Relaxed structures from a DFT study of P on Ga's site at the As core of the 30° Shockley partial in GaAs (F-43m)

They can include metastable forms and reference structures, such as a clean host or a free molecule. Learned potentials proposed many of the starting structures, and made any amorphous part.

The defect in the dipole's cell (As288Ga287P, charge +2), relaxed in r2SCAN:
576
Lattice="21.4436 -19.6645 0.9696 20.3312 19.6645 -0.8532 0 0 16.0337" pbc="T T T"
As 12.491 9.385 -0.371
Ga 28.723 10.232 -0.278
As 17.195 6.131 -0.196
As 24.155 6.125 -0.155
Ga 19.516 6.941 -0.16
Ga 26.462 6.941 -0.203
As 19.487 9.395 -0.17
As 26.427 9.392 -0.205
Ga 14.823 10.202 -0.242
Ga 21.803 10.207 -0.161
As 14.85 12.666 -0.21
Ga 24.226 3.672 -0.101
As 21.802 12.664 -0.121
Ga 17.18 13.482 -0.137
Ga 24.112 13.482 -0.143
As 24.132 15.936 -0.056
As 17.246 15.941 -0.044
Ga 19.575 16.776 -0.017
Ga 12.929 -2.91 0.224
Ga 26.868 -2.863 0.231
As 31.643 -3.595 0.392
Ga 10.719 -6.283 0.488
Ga 31.624 -6.079 0.49
As 10.715 -3.874 0.516
As 8.386 -6.999 0.611
Ga 6.092 -2.884 0.75
Ga 33.995 -2.816 0.86
As 6.108 -0.418 0.938
Ga 3.877 0.443 1.002
As 41.216 -0.423 1.111
Ga 38.927 0.413 1.171
As 4.209 2.885 1.212
As 34.162 -0.373 1.291
Ga 6.575 3.682 1.272
As 6.636 6.137 1.367
Ga 34.489 3.751 1.509
As 34.528 6.193 1.546
Ga 8.993 6.888 1.526
Ga 11.327 10.238 1.606
As 11.406 2.797 1.678
As 32.193 2.993 1.681
As 13.683 6.117 1.708
Ga 29.912 7.001 1.679
As 29.892 9.44 1.702
Ga 13.729 3.661 1.785
As 27.626 6.136 1.793
Ga 16.012 6.937 1.794
Ga 22.991 6.933 1.849
As 15.996 9.395 1.776
As 22.957 9.386 1.84
Ga 18.32 10.208 1.831
Ga 25.266 10.197 1.808
As 25.252 12.647 1.844
As 18.432 2.856 1.896
As 25.389 2.854 1.907
Ga 20.748 3.667 1.911
Ga 27.687 3.679 1.852
As 20.677 6.121 1.853
As 18.334 12.667 1.871
Ga 20.652 13.485 1.892
As 9.465 -0.663 2.009
As 16.209 -0.415 2.029
As 23.226 -0.421 2.036
As 30.049 -0.415 1.952
Ga 11.654 0.38 2.031
Ga 18.532 0.404 2.02
Ga 25.528 0.4 2.004
As 20.7 15.943 1.985
Ga 23.013 16.777 1.971
As 18.725 -16.787 2.215
Ga 21.037 -15.955 2.178
Ga 21.106 -6.139 2.25
As 21.047 -3.684 2.176
Ga 16.392 -2.864 2.187
Ga 23.362 -2.874 2.182
As 21.107 -13.5 2.256
Ga 16.499 -12.664 2.317
Ga 23.428 -12.683 2.263
As 16.504 -10.213 2.338
As 23.453 -10.227 2.288
Ga 18.814 -9.403 2.29
Ga 25.779 -9.418 2.329
As 25.772 -6.96 2.3
As 18.792 -6.949 2.266
Ga 14.142 -6.134 2.334
As 14.088 -3.667 2.264
As 28.057 -3.687 2.278
Ga 30.376 -2.829 2.318
Ga 28.099 -6.145 2.371
Ga 32.17 0.652 2.386
As 30.456 -10.29 2.467
Ga 11.878 -9.435 2.475
As 11.857 -6.992 2.506
As 32.792 -6.948 2.528
Ga 9.543 -3.043 2.505
Ga 7.222 -6.209 2.634
As 7.23 -3.772 2.699
Ga 35.13 -6.16 2.751
As 35.187 -3.698 2.844
Ga 37.539 -2.894 2.936
Ga 7.422 0.412 2.876
As 2.803 -0.422 3.007
Ga 0.527 0.423 3.055
As 37.785 -0.439 3.157
Ga 35.501 0.366 3.26
As 7.767 2.832 3.28
As 35.614 2.856 3.469
Ga 10.146 3.579 3.604
As 10.159 6.062 3.583
Ga 33.382 6.994 3.57
As 12.492 9.397 3.64
Ga 31.089 3.849 3.694
As 31.053 6.263 3.687
Ga 12.488 6.922 3.687
Ga 28.737 10.222 3.729
As 14.925 2.848 3.825
As 28.847 2.858 3.844
As 17.188 6.124 3.814
Ga 19.51 6.936 3.85
Ga 26.467 6.947 3.802
As 19.486 9.393 3.838
As 26.431 9.398 3.801
Ga 14.822 10.213 3.768
Ga 21.803 10.207 3.848
As 14.842 12.678 3.801
As 21.92 2.853 3.923
Ga 17.25 3.671 3.879
Ga 24.225 3.668 3.904
As 24.16 6.123 3.85
As 21.809 12.666 3.886
Ga 17.172 13.484 3.877
Ga 24.122 13.484 3.864
As 24.166 15.944 3.945
As 19.744 -0.416 4.019
As 26.637 -0.428 4.048
Ga 15.052 0.402 4.043
Ga 22.049 0.4 4.018
Ga 28.922 0.376 3.976
As 17.227 15.943 3.977
Ga 19.552 16.774 4
As 12.737 -0.441 4.134
As 22.175 -16.78 4.18
Ga 17.573 -15.959 4.233
Ga 24.505 -15.948 4.189
As 17.569 -3.684 4.19
As 24.536 -3.694 4.209
Ga 19.874 -2.867 4.164
Ga 26.857 -2.874 4.247
As 17.64 -13.5 4.307
As 24.584 -13.495 4.272
Ga 19.951 -12.681 4.267
Ga 26.919 -12.687 4.33
As 19.968 -10.223 4.292
As 26.953 -10.226 4.347
Ga 15.347 -9.4 4.349
Ga 22.286 -9.411 4.288
As 22.27 -6.956 4.263
As 15.321 -6.947 4.326
Ga 17.629 -6.137 4.267
Ga 24.593 -6.149 4.288
Ga 12.934 -2.885 4.288
As 13.05 -10.235 4.448
Ga 29.292 -9.426 4.445
As 29.303 -6.949 4.399
As 31.66 -3.592 4.396
Ga 10.678 -6.164 4.517
Ga 31.63 -6.077 4.494
As 8.383 -6.997 4.619
As 10.649 -3.699 4.559
Ga 6.153 -2.911 4.747
Ga 34.036 -2.852 4.854
As 6.342 -0.445 4.902
Ga 32.253 0.648 4.87
Ga 4.042 0.421 4.982
As 41.138 -0.424 5.149
Ga 38.852 0.416 5.218
As 4.233 2.878 5.213
As 34.376 -0.438 5.287
Ga 6.582 3.686 5.272
As 6.641 6.143 5.371
Ga 34.509 3.757 5.489
Ga 8.984 6.927 5.547
As 32.228 2.973 5.646
As 34.535 6.198 5.557
Ga 11.328 10.249 5.616
As 11.381 2.782 5.693
As 13.677 6.111 5.72
Ga 29.907 7.006 5.718
As 29.892 9.442 5.724
Ga 13.721 3.648 5.793
Ga 27.679 3.683 5.829
As 27.621 6.138 5.801
Ga 16.008 6.934 5.802
As 15.995 9.393 5.782
As 22.96 9.389 5.848
Ga 18.321 10.205 5.838
Ga 25.27 10.198 5.817
As 30.244 -0.359 5.949
As 18.444 2.858 5.897
As 25.383 2.853 5.914
Ga 20.755 3.672 5.916
As 20.684 6.125 5.859
Ga 22.997 6.935 5.853
As 25.256 12.649 5.856
As 18.338 12.664 5.876
Ga 20.657 13.485 5.897
As 16.31 -0.422 6.013
As 23.199 -0.424 6.046
Ga 18.601 0.408 6.01
Ga 25.491 0.398 6.033
As 20.709 15.943 5.982
Ga 23.024 16.779 5.966
As 18.71 -16.785 6.229
Ga 21.025 -15.951 6.191
As 21.041 -3.685 6.183
Ga 16.414 -2.874 6.19
Ga 23.355 -2.875 6.19
Ga 11.621 0.376 6.22
As 21.102 -13.496 6.267
Ga 16.503 -12.657 6.323
Ga 23.424 -12.675 6.274
As 16.502 -10.205 6.35
As 23.454 -10.219 6.297
Ga 18.814 -9.401 6.3
Ga 25.782 -9.409 6.34
As 25.78 -6.951 6.308
As 18.788 -6.948 6.276
Ga 14.164 -6.16 6.343
Ga 21.103 -6.139 6.259
As 14.123 -3.709 6.269
As 28.08 -3.67 6.282
Ga 30.404 -2.793 6.317
Ga 28.112 -6.134 6.377
As 30.452 -10.264 6.482
Ga 11.881 -9.448 6.459
As 11.873 -7.012 6.463
As 32.789 -6.939 6.541
Ga 7.229 -6.214 6.647
As 7.222 -3.774 6.737
Ga 9.522 -3.011 6.661
Ga 35.126 -6.154 6.772
As 35.171 -3.693 6.881
Ga 37.517 -2.881 6.958
As 2.844 -0.418 6.954
Ga 0.562 0.424 7.017
Ga 7.339 0.433 6.99
As 37.697 -0.419 7.216
As 9.517 -0.61 7.261
Ga 35.401 0.441 7.349
As 7.752 2.854 7.294
As 35.595 2.901 7.49
Ga 10.144 3.605 7.607
As 10.156 6.08 7.592
Ga 33.374 7.001 7.582
As 12.494 9.404 7.647
Ga 31.09 3.732 7.683
As 31.073 6.184 7.688
Ga 12.489 6.932 7.693
Ga 28.727 10.23 7.74
As 14.958 2.856 7.824
As 28.819 2.883 7.843
As 17.201 6.135 7.82
Ga 26.464 6.941 7.813
As 19.49 9.398 7.847
As 26.43 9.393 7.811
Ga 14.827 10.212 7.775
As 14.852 12.674 7.807
Ga 29.003 0.437 7.912
As 21.926 2.854 7.931
Ga 17.272 3.685 7.88
Ga 24.23 3.673 7.913
As 24.158 6.126 7.861
Ga 19.521 6.944 7.856
Ga 21.806 10.209 7.856
As 21.805 12.665 7.896
Ga 17.182 13.485 7.881
Ga 24.116 13.48 7.874
As 19.759 -0.415 8.037
As 26.703 -0.414 8.024
Ga 15.225 0.418 8.018
Ga 22.054 0.401 8.037
As 17.246 15.944 7.973
As 24.136 15.935 7.956
Ga 19.574 16.777 8.002
As 12.98 -0.46 8.104
As 22.183 -16.78 8.181
Ga 17.572 -15.953 8.249
Ga 24.513 -15.951 8.19
As 17.57 -3.686 8.206
As 24.544 -3.685 8.213
Ga 19.877 -2.868 8.176
Ga 26.867 -2.864 8.246
As 17.638 -13.495 8.317
As 24.586 -13.497 8.275
Ga 19.95 -12.678 8.279
Ga 26.921 -12.692 8.338
As 19.971 -10.221 8.301
Ga 22.289 -9.407 8.297
As 22.275 -6.951 8.27
Ga 17.625 -6.139 8.281
Ga 24.598 -6.141 8.295
Ga 12.99 -2.918 8.288
As 26.953 -10.23 8.358
Ga 15.339 -9.402 8.366
As 15.314 -6.947 8.355
As 29.297 -6.947 8.415
As 31.642 -3.594 8.41
As 13.031 -10.214 8.467
Ga 29.288 -9.422 8.464
Ga 10.733 -6.297 8.506
Ga 31.624 -6.077 8.508
As 10.76 -3.887 8.529
As 8.395 -7.002 8.627
Ga 6.102 -2.902 8.759
Ga 33.994 -2.815 8.878
As 6.141 -0.43 8.921
Ga 3.901 0.443 9.011
As 41.21 -0.423 9.138
Ga 38.923 0.414 9.194
As 4.216 2.886 9.228
As 34.16 -0.372 9.31
Ga 6.58 3.686 9.289
As 6.637 6.141 9.389
Ga 34.489 3.75 9.529
As 34.529 6.192 9.567
Ga 8.987 6.909 9.57
Ga 11.328 10.244 9.628
As 11.446 2.819 9.663
As 32.192 2.992 9.7
As 13.697 6.136 9.721
Ga 29.914 7.007 9.698
As 29.895 9.448 9.723
As 9.599 -0.605 9.797
Ga 13.764 3.685 9.787
As 27.628 6.14 9.811
Ga 16.025 6.951 9.808
As 16.003 9.406 9.792
Ga 18.327 10.216 9.848
Ga 25.277 10.211 9.825
As 18.456 2.864 9.903
As 25.39 2.857 9.923
Ga 20.765 3.679 9.923
Ga 27.688 3.683 9.869
As 20.69 6.132 9.869
Ga 23.002 6.943 9.865
As 22.967 9.397 9.858
As 18.339 12.673 9.888
As 25.268 12.663 9.86
Ga 20.658 13.489 9.909
As 16.356 -0.418 10.039
As 30.044 -0.414 9.97
Ga 11.795 0.416 10.033
Ga 18.636 0.415 10.037
Ga 25.531 0.402 10.019
As 20.708 15.947 9.999
Ga 23.024 16.778 9.986
As 23.229 -0.418 10.05
As 18.723 -16.786 10.233
Ga 21.035 -15.953 10.197
As 21.051 -3.682 10.192
Ga 16.423 -2.869 10.211
Ga 23.365 -2.871 10.198
As 21.106 -13.499 10.275
Ga 16.499 -12.664 10.335
Ga 23.427 -12.681 10.282
As 23.451 -10.225 10.306
Ga 18.816 -9.403 10.308
Ga 25.777 -9.415 10.349
As 25.77 -6.957 10.318
As 18.795 -6.949 10.284
Ga 21.108 -6.137 10.267
As 14.119 -3.677 10.318
As 28.054 -3.685 10.295
Ga 30.374 -2.828 10.336
As 16.505 -10.213 10.357
Ga 14.155 -6.137 10.37
Ga 28.097 -6.143 10.391
Ga 32.167 0.652 10.404
As 30.453 -10.275 10.499
Ga 11.877 -9.417 10.502
As 11.86 -6.968 10.541
As 32.792 -6.943 10.548
Ga 9.569 -2.987 10.465
Ga 7.241 -6.188 10.647
As 7.26 -3.744 10.71
Ga 35.131 -6.157 10.77
Ga 7.498 0.405 10.807
As 35.187 -3.697 10.862
Ga 37.539 -2.894 10.954
As 2.832 -0.422 11.019
Ga 0.548 0.422 11.07
As 37.782 -0.439 11.177
Ga 35.499 0.365 11.28
As 7.789 2.82 11.286
As 35.614 2.854 11.487
Ga 10.17 3.542 11.591
As 10.175 6.037 11.613
Ga 33.381 6.999 11.588
Ga 31.089 3.85 11.712
As 31.054 6.265 11.705
Ga 12.496 6.918 11.703
As 12.494 9.394 11.659
Ga 28.746 10.25 11.747
As 14.979 2.879 11.824
As 17.207 6.144 11.828
Ga 26.474 6.96 11.82
As 26.442 9.415 11.819
Ga 14.824 10.213 11.786
As 14.844 12.678 11.819
As 21.928 2.859 11.941
As 28.846 2.86 11.861
Ga 17.293 3.697 11.888
Ga 24.232 3.677 11.922
As 24.168 6.133 11.868
Ga 19.526 6.951 11.866
As 19.495 9.405 11.854
Ga 21.812 10.217 11.865
As 21.819 12.675 11.903
Ga 17.174 13.485 11.894
Ga 24.132 13.494 11.881
Ga 22.076 0.406 12.046
Ga 28.919 0.377 11.995
Ga 15.235 0.451 12.007
As 17.231 15.944 11.993
As 24.18 15.952 11.959
Ga 19.557 16.774 12.015
As 19.781 -0.412 12.057
As 26.633 -0.425 12.068
As 12.942 -0.348 12.097
As 22.18 -16.78 12.196
Ga 24.511 -15.951 12.208
As 17.588 -3.686 12.216
As 24.536 -3.691 12.228
Ga 19.891 -2.865 12.186
Ga 17.573 -15.96 12.251
As 17.64 -13.501 12.324
As 24.585 -13.497 12.289
Ga 19.951 -12.68 12.285
As 19.969 -10.223 12.311
Ga 22.286 -9.409 12.306
As 22.271 -6.953 12.282
Ga 17.637 -6.14 12.289
Ga 24.592 -6.146 12.307
Ga 26.856 -2.871 12.265
Ga 12.943 -2.828 12.308
Ga 26.919 -12.688 12.352
As 26.953 -10.227 12.366
Ga 15.351 -9.404 12.371
As 15.331 -6.953 12.354
As 29.301 -6.944 12.421
As 31.659 -3.592 12.414
As 13.051 -10.229 12.468
Ga 29.289 -9.42 12.474
Ga 10.677 -6.069 12.535
Ga 31.629 -6.076 12.514
As 8.397 -6.961 12.639
As 10.629 -3.57 12.588
Ga 6.169 -2.894 12.761
Ga 34.035 -2.853 12.872
As 6.428 -0.44 12.888
Ga 32.25 0.648 12.888
Ga 4.103 0.415 12.982
As 41.148 -0.424 13.159
Ga 38.859 0.416 13.233
As 4.247 2.873 13.226
As 34.373 -0.438 13.305
Ga 6.596 3.672 13.291
As 6.648 6.132 13.383
Ga 34.509 3.756 13.505
As 34.537 6.196 13.572
Ga 8.993 6.905 13.572
Ga 11.328 10.243 13.635
As 11.463 2.663 13.71
As 32.228 2.973 13.663
As 13.675 6.089 13.733
Ga 29.908 7.014 13.734
As 29.892 9.452 13.74
Ga 13.78 3.623 13.814
Ga 27.679 3.687 13.847
As 27.622 6.143 13.818
Ga 16.008 6.926 13.817
As 15.994 9.387 13.799
Ga 25.275 10.211 13.834
As 18.453 2.865 13.917
As 25.383 2.857 13.933
Ga 20.763 3.677 13.935
As 20.689 6.131 13.877
Ga 23.002 6.942 13.871
As 22.966 9.396 13.865
Ga 18.32 10.204 13.855
As 18.338 12.663 13.893
As 25.265 12.664 13.875
Ga 20.658 13.486 13.913
As 16.334 -0.415 14.035
As 30.242 -0.358 13.966
P 11.551 0.258 13.968
Ga 18.621 0.415 14.043
As 20.715 15.945 13.998
Ga 23.032 16.782 13.981
As 23.2 -0.421 14.081
Ga 25.492 0.401 14.059
As 18.712 -16.785 14.245
Ga 21.028 -15.953 14.207
As 21.046 -3.684 14.208
Ga 16.421 -2.87 14.205
Ga 23.359 -2.873 14.212
As 21.103 -13.498 14.284
Ga 16.505 -12.66 14.341
Ga 23.424 -12.676 14.291
As 23.453 -10.22 14.314
Ga 18.816 -9.402 14.319
As 25.779 -6.95 14.326
As 18.792 -6.948 14.299
Ga 21.106 -6.138 14.279
As 14.123 -3.694 14.277
As 28.079 -3.667 14.3
Ga 30.404 -2.793 14.335
As 16.506 -10.21 14.369
Ga 25.781 -9.409 14.358
Ga 14.162 -6.151 14.358
Ga 28.11 -6.13 14.397
As 30.455 -10.28 14.501
Ga 11.876 -9.423 14.469
As 11.861 -6.977 14.471
As 32.789 -6.944 14.558
Ga 7.236 -6.179 14.668
Ga 9.497 -2.853 14.732
Ga 35.126 -6.157 14.789
As 7.23 -3.737 14.761
As 35.172 -3.695 14.897
Ga 37.519 -2.882 14.974
As 2.869 -0.415 14.953
Ga 0.579 0.422 15.022
Ga 7.363 0.38 15.05
As 37.7 -0.42 15.229
As 7.735 2.821 15.312
Ga 35.403 0.441 15.364
As 35.597 2.9 15.505
As 9.553 -0.503 15.559
Ga 10.141 3.49 15.63
As 10.168 6.002 15.588
Ga 33.374 7.002 15.592
Ga 31.09 3.732 15.698
As 31.073 6.185 15.702
Ga 12.482 6.907 15.708
Ga 29.005 0.438 15.93
As 14.957 2.855 15.859
As 28.819 2.884 15.859
Ga 17.273 3.681 15.903
As 12.807 -0.402 15.974
As 26.705 -0.413 16.045
Ga 15.128 0.413 15.979
As 21.921 2.854 15.954
As 19.734 -0.414 16.081
Ga 22.037 0.401 16.07
As 22.188 -16.782 16.195
Ga 24.518 -15.954 16.203
As 17.564 -3.68 16.228
As 24.546 -3.685 16.233
Ga 19.872 -2.868 16.197
Ga 17.574 -15.955 16.266
As 17.639 -13.497 16.335
As 24.588 -13.5 16.288
Ga 19.951 -12.679 16.295
Ga 26.924 -12.699 16.35
As 19.972 -10.223 16.319
Ga 22.289 -9.408 16.315
As 22.276 -6.952 16.289
Ga 17.623 -6.136 16.299
Ga 24.599 -6.142 16.313
As 26.954 -10.235 16.371
Ga 15.338 -9.402 16.38
As 15.313 -6.948 16.364
As 29.298 -6.949 16.428
As 13.03 -10.212 16.471
Ga 29.29 -9.426 16.477
